- ordered Mg0.2Hg0.8S0.2Te0.8 (space group #44), -1% [001] uniaxial strain: DFT-HSE06 mean atomic volume 32.6 A^3/atom
- ZrRhCuSi2 (space group I-4m2): PET-OMat-S (machine-learned potential) enthalpy of formation -0.75 eV atom⁻¹